TaFe4Au in F-43m; DFT-r2SCAN; N(E_F) with SOC: 1.02 per eV per atom
VCuSb in I4/mmm; DFT-r2SCAN; N(E_F) with SOC: 0.51 per eV per atom
CaIr2B2 in Fddd, no. 70; DFT-r2SCAN; N(E_F) with SOC: 0.15 per eV per atom; cohesive energy E_c including the spin-orbit interaction: 6.21 eV per atom
Ti4MoBi in C2/m, no. 12; DFT-r2SCAN; N(E_F) with SOC: 0.54 per eV per atom
HfFeCo2 in R-3m; DFT-r2SCAN; N(E_F) with SOC: 0.84 per eV per atom; cohesive energy E_c including the spin-orbit interaction: 5.19 eV per atom
BaPtP2 in Cm, no. 8; DFT-r2SCAN; N(E_F) with SOC: 0.03 per eV per atom
TiCuAu2 in Pmmm, no. 47; DFT-r2SCAN; N(E_F) with SOC: 0.42 per eV per atom
LaYPtAu in Amm2; DFT-r2SCAN; N(E_F) with SOC: 0.62 per eV per atom
CeAu2Al2 in P4/nmm, no. 129; DFT-r2SCAN; N(E_F) with SOC: 0.56 per eV per atom
NbRhIrZn in F-43m, no. 216; DFT-r2SCAN; N(E_F) with SOC: 0.65 per eV per atom; cohesive energy E_c including the spin-orbit interaction: 5.38 eV per atom
Mg4IrPdIn2 in P-6m2; DFT-r2SCAN; N(E_F) with SOC: 0.50 per eV per atom
ZrNbAu in P4/nmm, no. 129; DFT-r2SCAN; N(E_F) with SOC: 0.80 per eV per atom
Zr2PtSi in Amm2, no. 38; DFT-r2SCAN; N(E_F) with SOC: 0.85 per eV per atom; cohesive energy E_c including the spin-orbit interaction: 6.27 eV per atom
La6Ru3Au in P2_1/m, no. 11; DFT-r2SCAN; N(E_F) with SOC: 0.65 per eV per atom
MgPtAg2 in P4/mmm; DFT-r2SCAN; N(E_F) with SOC: 0.24 per eV per atom
TaV2Al4 in I4/mmm, no. 139; DFT-r2SCAN; N(E_F) with SOC: 0.57 per eV per atom; cohesive energy E_c including the spin-orbit interaction: 4.76 eV per atom
Sc3Ir6Si5 in Pmmn, no. 59; DFT-r2SCAN; N(E_F) with SOC: 0.37 per eV per atom; cohesive energy E_c including the spin-orbit interaction: 6.30 eV per atom
VCu2Au8 in C2/m, no. 12; DFT-r2SCAN; N(E_F) with SOC: 0.31 per eV per atom
ordered Hf0.5Ti1.5Rh3 in P2_1/m, no. 11; DFT-r2SCAN; N(E_F) with SOC: 0.56 per eV per atom; cohesive energy E_c including the spin-orbit interaction: 6.00 eV per atom
Sc4SiTe3 in I4/mmm, no. 139; DFT-r2SCAN; N(E_F) with SOC: 0.47 per eV per atom
Ca2RhIr3Sn4 in P-4m2, no. 115; DFT-r2SCAN; N(E_F) with SOC: 0.44 per eV per atom
PdCu6Au in P4/mmm, no. 123; DFT-r2SCAN; N(E_F) with SOC: 0.24 per eV per atom
NiSn4 in Ccce; DFT-r2SCAN; N(E_F) with SOC: 0.44 per eV per atom
Sr2Pt4CuP3 in P-4m2, no. 115; DFT-r2SCAN; N(E_F) with SOC: 0.40 per eV per atom
V4W2Zn3C3 in C2/c, no. 15; DFT-r2SCAN; N(E_F) with SOC: 0.41 per eV per atom; cohesive energy E_c including the spin-orbit interaction: 5.35 eV per atom
CuSnSbS4 in Imma, no. 74; DFT-r2SCAN; N(E_F) with SOC: 0.20 per eV per atom
La2PtGa7 in P4mm, no. 99; DFT-r2SCAN; N(E_F) with SOC: 0.26 per eV per atom
Sc3HfCu4 in R-3m, no. 166; DFT-r2SCAN; N(E_F) with SOC: 0.69 per eV per atom; cohesive energy E_c including the spin-orbit interaction: 4.43 eV per atom
Sn4As3S in Amm2, no. 38; DFT-r2SCAN; N(E_F) with SOC: 0.37 per eV per atom
Ag3GeI2F6 in C2/m, no. 12; DFT-r2SCAN; N(E_F) with SOC: 0.47 per eV per atom
Tl3Ca2NpTe6 in C2/m; r²SCAN+rVV10; N(E_F) with SOC: 0.48 per eV per atom
LaPt2Au4 in I4/mmm, no. 139; DFT-r2SCAN; N(E_F) with SOC: 0.43 per eV per atom